Calculated properties

thermal atomic layer deposition of Mo₅Si₃ from MoCl₄ followed by Si₂H₆ on the Si-terminated Mo₅Si₃(110) surface (doses: 10 Pa for 2 s then 100 Pa for 10 s, with 5 s purges) was studied in a mean-field microkinetic model on optB88-vdW//rev-vdW-DF2 (worse than guessing on published processes) (remark: this model missed its lab check; some by-products' volatility is assumed; no growth of Mo5Si3; that may be false, as this functional puts deposition too far uphill), where its net areal density of Mo atoms added per cycle at 100 °C equals 0.00 atoms/nm², its net areal density of Si atoms added per cycle at 100 °C equals 0.00 atoms/nm², its net areal density of Mo atoms added per cycle at 200 °C equals 0.00 atoms/nm² and its net areal density of Si atoms added per cycle at 200 °C equals 0.00 atoms/nm².